{"formula": "AlV2C MAX phase", "sg": "P63/mmc", "case": "dilute Si dopant", "xc": "r2SCAN", "remark": "it replaces Al", "enthalpy of solution at saturation [eV]": 0.31, "volume change of the host lattice [Å³ per solute atom]": -3.3}